{"compound": "w-AlN", "system": "neutral Al vacancy (VAl), 36-atom supercell, N-rich conditions", "method": "PBE+D3(BJ)", "remark": "doubtful: it includes the strain energy of another functional's geometry", "formation energy [eV]": 6.55}
{"compound": "Na5C3N6", "space_group": "Im-3m", "system": "neutral N vacancy, 28-atom cell, from the pure elements", "method": "r²SCAN", "remark": "doubtful: it includes the strain energy of another functional's geometry", "formation energy [eV]": -0.50}